First-principles data

According to HSE06, ordered CaGa₂Se₃.₅S₀.₅ (Pm) (remark: doubtful: it includes the strain energy of another functional's geometry) has an E_mix (ref. CaGa₂S₄ and CaGa₂Se₄, both Cccm) of 2.205 meV per atom. According to HSE06, ordered CaGa₂Se₂.₅S₁.₅ (P1) (remark: doubtful: it includes the strain energy of another functional's geometry) has an E_mix (ref. CaGa₂S₄ and CaGa₂Se₄, both Cccm) of 7.066 meV per atom.